Computed values

[Cu(C$_6$H$_4$N$_3$)(H$_2$O)$_4$]⁺ in aqueous solution (square pyramidal, doublet, ligand bound by 1 ring N; ligand, in any protonation state: benzotriazole) was studied in B3LYP-D4/C-PCM with 12 explicit outer waters, where its mean bond length from Cu to the ligand's ring N equals 1.972 Å, its mean bond length from Cu to water equals 2.081 Å, its number of hydrogen bonds donated to the outer waters equals 6 and its number of hydrogen bonds accepted from the outer waters equals 4.